Calculated properties

HSE06 on r2SCAN geometries run on a-InGaZnO (In:Ga:Zn = 1:2:1), O atom (neighbours Zn at 1.96 Å (which has 5 O), In at 2.06 Å (4 O), In at 2.10 Å (6 O); 3.04 Å from the defect) at an O vacancy holding one H (charge 0; as H on metal; the missing O was bonded to 2 In and 1 Ga; nearest metals Zn at 1.7 Å, Ga at 1.9 Å, In at 2.4 Å, In at 2.5 Å and In at 3.8 Å) (remark: not checked against measurements; a learned potential made the glass; it may ionize in a larger cell; this form is never the stable one in HSE06) finished: ¹⁷O isotropic hfcc = -13.2 MHz, ¹⁷O hyperfine coupling Axx (smallest-magnitude principal value) = -7.6 MHz, ¹⁷O hyperfine principal value (intermediate in magnitude) = -7.7 MHz, principal value of A(¹⁷O) with the largest magnitude = -24.4 MHz
LAK on r2SCAN geometries run on amorphous In-Ga-Zn oxide (In:Ga:Zn = 1:1:4), O atom (neighbours Ga at 1.83 Å (which has 3 O), Ga at 1.88 Å (4 O), Zn at 2.09 Å (4 O); 2.86 Å from the defect) at an O vacancy (charge +1; the missing O was bonded to 1 Ga and 2 Zn; nearest metals Ga at 1.7 Å, Zn at 1.9 Å, Zn at 2.8 Å, Ga at 3.3 Å and Zn at 3.4 Å) (remark: not checked against measurements; a learned potential made the glass; this form is never the stable one in HSE06) finished: ¹⁷O isotropic hfcc = -40.4 MHz, ¹⁷O hyperfine coupling Axx (smallest-magnitude principal value) = -24.1 MHz, ¹⁷O hyperfine principal value (intermediate in magnitude) = -24.5 MHz, principal value of A(¹⁷O) with the largest magnitude = -72.7 MHz
r²SCAN run on amorphous Ga-Zn-O with Ga:Zn = 1:1, O atom (neighbours Ga at 1.84 Å (which has 4 O), Ga at 1.84 Å (4 O), Zn at 2.03 Å (4 O); 2.49 Å from the defect) at interstitial H (charge 0; as H on metal; nearest metals Zn at 1.7 Å, Zn at 1.8 Å, Ga at 3.2 Å, Ga at 3.3 Å and Ga at 3.3 Å) (remark: a learned potential made the glass; the structure isn't a minimum in HSE06; this form is never the stable one in HSE06) finished: ¹⁷O isotropic hfcc = -31.6 MHz, ¹⁷O hyperfine coupling Axx (smallest-magnitude principal value) = -19.7 MHz, ¹⁷O hyperfine principal value (intermediate in magnitude) = -19.8 MHz, principal value of A(¹⁷O) with the largest magnitude = -55.4 MHz
HSE06 on r2SCAN geometries run on amorphous In-Zn oxide (In:Zn = 1:3), O atom (neighbours Zn at 1.94 Å (which has 4 O), Zn at 1.98 Å (4 O), Zn at 2.08 Å (4 O), In at 2.13 Å (3 O); 4.25 Å from the defect) at an O vacancy holding one H (charge 0; as H on metal; the missing O was bonded to 2 In and 2 Zn; nearest metals Zn at 2.0 Å, In at 2.1 Å, In at 2.4 Å, Zn at 3.0 Å and Zn at 3.1 Å) (remark: not checked against measurements; a learned potential made the glass; this form is never the stable one in HSE06) finished: ¹⁷O isotropic hfcc = -39.4 MHz, ¹⁷O hyperfine coupling Axx (smallest-magnitude principal value) = -27.0 MHz, ¹⁷O hyperfine principal value (intermediate in magnitude) = -27.4 MHz, principal value of A(¹⁷O) with the largest magnitude = -63.8 MHz
LAK on r2SCAN geometries run on a-InGaZnO (In:Ga:Zn = 3:1:2), O atom (neighbours Ga at 1.90 Å (which has 4 O), Zn at 2.04 Å (3 O), In at 2.17 Å (6 O), In at 2.49 Å (6 O); 3.14 Å from the defect) at an O vacancy (charge +1; the missing O was bonded to 1 In, 1 Ga and 2 Zn; nearest metals Zn at 2.1 Å, Zn at 2.1 Å, In at 2.5 Å, Ga at 2.9 Å and Ga at 3.2 Å) (remark: not checked against measurements; a learned potential made the glass; it may ionize in a larger cell; this form is never the stable one in HSE06) finished: ¹⁷O isotropic hfcc = -61.8 MHz, ¹⁷O hyperfine coupling Axx (smallest-magnitude principal value) = -56.0 MHz, ¹⁷O hyperfine principal value (intermediate in magnitude) = -56.1 MHz, principal value of A(¹⁷O) with the largest magnitude = -73.4 MHz
HSE06 on r2SCAN geometries run on amorphous In-Ga-Zn oxide (In:Ga:Zn = 1:1:2), O atom (neighbours Zn at 1.98 Å (which has 4 O), Zn at 1.99 Å (4 O), In at 2.10 Å (5 O), In at 2.38 Å (6 O); 2.43 Å from the defect) at an O vacancy (charge +1; the missing O was bonded to 1 In and 2 Zn; nearest metals Zn at 1.7 Å, Zn at 2.2 Å, In at 2.2 Å, Zn at 2.8 Å and In at 3.2 Å) (remark: not checked against measurements; a learned potential made the glass; it may ionize in a larger cell; this form is never the stable one in HSE06) finished: ¹⁷O isotropic hfcc = -43.7 MHz, ¹⁷O hyperfine coupling Axx (smallest-magnitude principal value) = -35.8 MHz, ¹⁷O hyperfine principal value (intermediate in magnitude) = -36.3 MHz, principal value of A(¹⁷O) with the largest magnitude = -58.8 MHz
HSE06 on r2SCAN geometries run on amorphous In-Ga-Zn oxide (In:Ga:Zn = 5:1:6), O atom (neighbours Zn at 1.96 Å (which has 4 O), In at 2.11 Å (6 O), Zn at 2.13 Å (5 O), In at 2.14 Å (4 O); 3.0 Å from the defect) at an O vacancy (charge +1; the missing O was bonded to 3 In and 1 Zn; nearest metals Zn at 1.8 Å, In at 2.3 Å, In at 2.5 Å, In at 2.8 Å and In at 2.9 Å) (remark: not checked against measurements; a learned potential made the glass; it may ionize in a larger cell; this form is never the stable one in HSE06) finished: ¹⁷O isotropic hfcc = -65.7 MHz, ¹⁷O hyperfine coupling Axx (smallest-magnitude principal value) = -51.2 MHz, ¹⁷O hyperfine principal value (intermediate in magnitude) = -51.4 MHz, principal value of A(¹⁷O) with the largest magnitude = -94.4 MHz
LAK on r2SCAN geometries run on non-crystalline InGaZnO4 formed by cooling at 270 kelvin per picosecond, O atom (neighbours In at 2.10 Å (which has 4 O), In at 2.15 Å (5 O), In at 2.18 Å (5 O), Zn at 2.38 Å (5 O); 2.52 Å from the defect) at interstitial H (charge 0; as H on metal; nearest metals Zn at 1.8 Å, In at 2.1 Å, In at 2.7 Å, Ga at 3.2 Å and In at 3.5 Å) (remark: a learned potential made the glass; the structure isn't a minimum in HSE06; this form is never the stable one in HSE06) finished: ¹⁷O isotropic hfcc = -27.0 MHz, ¹⁷O hyperfine coupling Axx (smallest-magnitude principal value) = -6.1 MHz, ¹⁷O hyperfine principal value (intermediate in magnitude) = -6.5 MHz, principal value of A(¹⁷O) with the largest magnitude = -68.4 MHz
r²SCAN run on amorphous In-Ga-O with In:Ga = 2:1, O atom (neighbours Ga at 1.87 Å (which has 3 O), Ga at 2.08 Å (6 O), In at 2.19 Å (5 O), In at 2.39 Å (6 O); 2.68 Å from the defect) at an O vacancy (charge +1; the missing O was bonded to 2 In and 1 Ga; nearest metals Ga at 1.8 Å, In at 2.2 Å, In at 2.6 Å, In at 3.2 Å and In at 3.4 Å) (remark: not checked against measurements; a learned potential made the glass; it may ionize in a larger cell; this form is never the stable one in HSE06) finished: ¹⁷O isotropic hfcc = -67.1 MHz, ¹⁷O hyperfine coupling Axx (smallest-magnitude principal value) = -58.0 MHz, ¹⁷O hyperfine principal value (intermediate in magnitude) = -58.3 MHz, principal value of A(¹⁷O) with the largest magnitude = -84.8 MHz
HSE06 on r2SCAN geometries run on a-InGaZnO (In:Ga:Zn = 1:3:6), O atom (neighbours Ga at 1.79 Å (which has 4 O), Zn at 1.97 Å (4 O), Zn at 1.97 Å (5 O); 2.46 Å from the defect) at interstitial H (charge 0; as H on metal; nearest metals Ga at 1.8 Å, Ga at 2.5 Å, Zn at 2.7 Å, Zn at 3.1 Å and Zn at 3.3 Å) (remark: a learned potential made the glass; this form is never the stable one in HSE06) finished: ¹⁷O isotropic hfcc = -8.2 MHz, ¹⁷O hyperfine coupling Axx (smallest-magnitude principal value) = 2.5 MHz, ¹⁷O hyperfine principal value (intermediate in magnitude) = 2.9 MHz, principal value of A(¹⁷O) with the largest magnitude = -29.9 MHz
r²SCAN run on amorphous In-Ga oxide (In:Ga = 1:5), O atom (neighbours Ga at 1.89 Å (which has 5 O), Ga at 2.00 Å (6 O), In at 2.12 Å (4 O), Ga at 2.25 Å (6 O); 4.35 Å from the defect) at an O vacancy holding one H (charge 0; as H on metal; the missing O was bonded to 3 Ga; nearest metals Ga at 1.8 Å, Ga at 1.9 Å, Ga at 2.2 Å, Ga at 3.3 Å and In at 3.9 Å) (remark: not checked against measurements; a learned potential made the glass; the structure isn't a minimum in HSE06; this form is never the stable one in HSE06) finished: ¹⁷O isotropic hfcc = -85.0 MHz, ¹⁷O hyperfine coupling Axx (smallest-magnitude principal value) = -67.0 MHz, ¹⁷O hyperfine principal value (intermediate in magnitude) = -67.0 MHz, principal value of A(¹⁷O) with the largest magnitude = -122 MHz
HSE06 on r2SCAN geometries run on a-InGaZnO (In:Ga:Zn = 4:1:1), O atom (neighbours Ga at 1.91 Å (which has 5 O), Ga at 2.05 Å (4 O), In at 2.10 Å (5 O), In at 2.24 Å (6 O); 2.73 Å from the defect) at an O vacancy holding one H (charge 0; as H on metal; the missing O was bonded to 3 In and 1 Zn; nearest metals In at 1.9 Å, Ga at 1.9 Å, In at 2.5 Å, In at 3.0 Å and Zn at 3.0 Å) (remark: not checked against measurements; a learned potential made the glass; the structure isn't a minimum in HSE06; it may ionize in a larger cell; this form is never the stable one in HSE06) finished: ¹⁷O isotropic hfcc = -29.8 MHz, ¹⁷O hyperfine coupling Axx (smallest-magnitude principal value) = -22.7 MHz, ¹⁷O hyperfine principal value (intermediate in magnitude) = -22.8 MHz, principal value of A(¹⁷O) with the largest magnitude = -44.0 MHz